DFT results

In3VF6 (space group Pnnm) / r²SCAN+U / me* along c: 8.8 mₑ
RaLuSi4N7 (space group P63mc) / r²SCAN / ab-plane effective electron mass: 0.39 mₑ / me* along c: 0.68 mₑ
Mg(NO3)2·2H2O (space group P21/c) / r²SCAN+rVV10 / effective mass of electrons along the crystallographic a axis: 2.8 mₑ / me* (⊥ ab): 4.9 mₑ / me* along b: 10 mₑ
Ba3AsN (space group #194) / r²SCAN+rVV10 / ab-plane effective electron mass: 0.31 mₑ / me* along c: 1.2 mₑ